Computed values

CoO (space group F-43m), spins up-up-down-down by WC -> magnetic moment 0.00 Bohr magnetons per atom
WLaO4 (space group C2/c) by vdW-DF2 (remark: doubtful: it includes the strain energy of another functional's geometry) -> E_f -3.03 eV/atom
CdB2O3F2 (space group P31m) by rev-vdW-DF2 -> E_f -2.39 eV/atom
Pt3SnS8 (space group C2/m), under biaxial strain of -1.2% in the (100) plane by rev-vdW-DF2 -> directionally averaged hole effective mass (harmonic mean) 0.949 m0, strain energy per atom 3.213 meV atom⁻¹, average in-plane stress (σxx + σyy)/2 (tensile > 0) -2.190 GPa
magnesium hexafluorostannate (MgSnF6) (space group P4/mmm), P4/mmm configuration, 67% heteroatomic pairs by PBEsol -> energy difference ΔE with respect to the Fm-3m ordered configuration 79.66 meV atom⁻¹
BiAg3Se4 (space group Pc) by r2SCAN -> average volume per atom 28.1 Å³/atom
Hf2Ti2Cr3N7 (space group R3m), at 12 GPa by PBEsol -> DOS near EF (about ±0.4 eV) 0.332 states/eV per atom, spin polarisation in the vicinity of the Fermi level -16.14 %, highest spin moment of any atom 2.086 μ_B
Mn4Ru8SbAs3 (space group Pm-3m), -2.25% uniaxial strain along [001] by PBEsol -> DOS near EF (about ±0.4 eV) 0.620 states/eV per atom, spin polarisation in the vicinity of the Fermi level 71.75 %, highest spin moment of any atom 3.397 μ_B, strain energy per atom 5.111 meV atom⁻¹, uniaxial stress σ (positive in tension) -5.418 GPa
NaCl (space group R3m), +3% biaxial strain in the (11-20) plane, other dimensions held by r2SCAN -> ⟨dNN⟩ 2.714 Å, minimum distance from Cl to its nearest neighbors 2.712 Å, maximum first-shell Cl–neighbour separation r_max 2.726 Å
Na2K2PoSe (space group P4/nmm) by HSE06 -> E_f -1.09 eV/atom
Pb2ZnHgTe4 (space group Cmmm) by r2SCAN (remark: doubtful: the gap is so narrow that the bands may be inverted) -> directionally averaged hole effective mass (harmonic mean) 0.150 m0
Ge2O3 (space group Pnma) by r2SCAN+rVV10 -> average volume per atom 12.3 Å³/atom